Simulation summary

| Formula | Symmetry | Theory | Volume [Å³/atom] |
|---|---|---|---|
| V5Mo3 | P4/mmm, No. 123 | GGA-PBEsol | 13.7 |
| RhZnBi4 | P4/mmm, No. 123 | r²SCAN | 26.6 |
| Ti10PdPt | C2/m | r²SCAN | 16.4 |
| MgZn2V2O8 | C2/m, No. 12 | r2SCAN+D3(BJ)-ATM | 10.9 |